First-principles data

interstitial oxygen in amorphous InGaZnO4 quenched at 270 K/ps (at a site where it rests at charge 0 as a peroxide ion, with O bonded to In at 2.17 Å, In at 2.23 Å, In at 2.24 Å, and O bonded to Ga at 1.90 Å, In at 2.25 Å) was studied in HSE06 (relaxed in HSE06) (remark: a learned potential made the glass; not checked against measurements, and a related check on crystals missed; one site in one model; a lower form of another sort isn't counted), where its (0/1−) charge transition level below the CBM equals 0.66 eV, its (1−/2−) charge transition level below the CBM equals 1.53 eV, its (0/1−) charge transition level above the VBM equals 1.81 eV and its (1−/2−) charge transition level above the VBM equals 0.94 eV.
The reaction O-H* + Ti(NMe2)4 → O-Ti(NMe2)3* + HNMe2 (Ti(NMe2)4 = tetrakis(dimethylamido)titanium) on a-SiO2 slab with 4.1 surface OH per nm² (1.45 nm² cell, gas at 10 Pa) was studied in transition-state theory on HSE06-D3(BJ)//r²SCAN+rVV10 (remark: r2SCAN+rVV10 missed its lab check on sticking probabilities; a higher saddle may lie on the way; an unconfirmed saddle; one patch of a glass that a learned potential made; the saddle may be that of another motion; the slab has a lower form; with estimated vibrations), where its log10(r_net / s⁻¹) per site at 150 °C, competing reactions neglected equals 4.2, its log10(r_net / s⁻¹) per site at 250 °C, competing reactions neglected equals 4.2, its log10(r_net / s⁻¹) per site at 350 °C, competing reactions neglected equals 3.3 and its log10(r_net / s⁻¹) per site at 450 °C, competing reactions neglected equals 2.1.
Within r²SCAN + T-matrix and Boltzmann transport, a substitutional tellurium atom (TeSi) in c-Si (charge +2, no free-carrier scattering, 1e20 defects/cm³, 300 K, relaxation-time approximation) (remark: this method missed its lab check on dopants that give free carriers) is found to have a frequency up to which the spectral thermal conductivity integrates to 50% of κ_lat of 1.6 THz and a phonon mean free path Λ corresponding to a normalized cumulative thermal conductivity of 50% of 820 nm.
A C atom (bonded to O and 2 C) of intact adsorbed hexafluoroacetylacetone (enol) on hydroxylated monoclinic HfO2 (-111) facet with 2.3 terminal OH and 2.3 μ-OH groups per nm² (coverage 0.76 per nm²) was studied in HSE06 ΔSCF on r²SCAN+rVV10 geometries (remark: its lab check passed, but had no case like this; at best metastable, as a reacted form is lower; a bond of the surface opens), where its C 1s XPS binding energy referred to the vacuum level of the surface before adsorption and calibrated to a single measured peak equals 292.34 eV.
the reaction H2O* → OH* + H* on Mo(111) was studied in RPBE//rev-vdW-DF2, where its forward barrier Ea,fwd, referenced to the adsorbed reactant equals 0.56 eV and its ETS relative to the gas-phase reactant equals 0.15 eV.
Within PBEsol + Landauer transport, Mo at the (11-22)[1-100] symmetric tilt grain boundary in hcp Ru (substituting for Ru, 4.23 solute atoms per nm²) (remark: the same calculation in r2SCAN missed its lab check on pure metals' clean boundaries; may not be converged) is found to have a segregation-induced change in GB specific resistance of 0.111 fΩ m², a RA product of 0.505 fΩ m², a mean electron reflection probability of 45.8 % and a Landauer conductance per unit cross-sectional area of 0.9064 ×10¹⁵ S/m².
The reaction Hf(NMe2)4 → C8H23HfN4* + H* (by C-H scission; Hf(NMe2)4 = tetrakis(dimethylamido)hafnium) at a full inhibitor layer of pivalic acid (bound by tBuCOOH → C5H9O2* + ½ H2; 3.4 per nm²) on Cu (111), bare (1.48 nm² cell, gas at 10 Pa) was studied in transition-state theory on r²SCAN+rVV10 (remark: not checked against measurements; the inhibitors move aside, over an unknown barrier; with estimated vibrations), where its Arrhenius Ea of the reaction from the adsorbed state at 250 °C equals 1.53 eV, its log₁₀ of the Arrhenius prefactor for the surface reaction starting from the adsorbed state, in s⁻¹, at 250 °C equals 9.9, its base-10 logarithm of the unimolecular rate constant from the adsorbed state in s⁻¹ at 250 °C equals -4.9 and its log10 of the reaction probability at 250 °C equals -19.1.
the gas-phase oxidative addition MoCp(CO)(NO) + H2O → MoHCp(OH)(CO)(NO) was studied in ωB97X-D3(BJ), where its Hirshfeld charge at the Mo center of the product equals 0.50 e.
Mo(CO)6 adsorbed on a full inhibitor layer of 2,2,6,6-tetramethyl-3,5-heptanedione (enol) (bound by Hthd + NH2* → C11H19O2* + NH3; 1.7 per nm²) on amorphous Si3N4 surface with 4.3 NH2 nm⁻² and 4.3 NH nm⁻² (1.16 nm² cell) was studied in rev-vdW-DF2//r²SCAN+rVV10 (remark: not checked against measurements; one patch of a glass that a learned potential made; the slab has a lower form), where its molecular adsorption energy (negative if bound) equals -0.35 eV.
a bilayer of MoSSe (S-Mo-Se from the bottom) in AbA BaB stacking (sites lettered from the bottom, anions in capitals) was studied in LDA (remark: not checked against measurements), where its VBM relative to the vacuum level above equals -4.751 eV and its CBM energy referenced to the top-surface vacuum level equals -3.861 eV.
Within dielectric-dependent range-separated hybrid r²SCAN, Si_B–V_N complex in free-standing monolayer h-BN (remark: such values missed their lab check) is found to have a (1+/0) charge transition level above the VBM of 2.34 eV, a vacuum-referenced (+1/0) charge transition level of -5.51 eV, a (0/1−) charge transition level above the VBM of 6.04 eV and a vacuum-referenced (0/-1) charge transition level of -1.80 eV.
the electron-induced heterolytic cleavage SbClBr → SbCl⁺ + Br⁻ in the gas phase was studied in r²SCAN-D4//ωB97X-D3(BJ) (remark: not checked against measurements), where its thermochemical threshold at 0 K equals 7.93 eV.
An In atom (bonded to 5 O; to 6 O without the defect; 3.55 Å from the defect) at interstitial H (charge +1; as a hydroxyl; nearest metals In at 2.4 Å, In at 2.7 Å, In at 2.8 Å, In at 2.9 Å and In at 3.3 Å) in amorphous In-Zn oxide (In:Zn = 2:1) was studied in HSE06 on r²SCAN geometries (remark: such values missed their lab check, which had only other elements; a learned potential made the glass), where its ¹¹⁵In NQCC (C_Q) equals -233 MHz.
Within scalar-relativistic Hartree-Fock, the Mo–W pair (neutral atoms, isolated) (lowest electronic state found, spin-unrestricted) (remark: unlike r2SCAN's) is found to have a net unpaired electron count at an internuclear distance of 0.4 Å of 4.
Within LDA, GaN (wurtzite), Zn content 16.7% and Ti content 16.7% of cation sites ((0001) film at +2% biaxial strain, one quasi-random Ga32Zn8Ti8N48 cell) (remark: not checked against measurements) is found to have a static dielectric tensor component ε11 = ε22 at constant strain (3 ∥ c) of 12.36 and a static dielectric constant along c at fixed strain of 14.59.